Crystal	Space group	Functional	Formation energy from the elements [eV per atom]
Mo4Zr4Ge3C5	No. 164	DFT-PBEsol	-0.5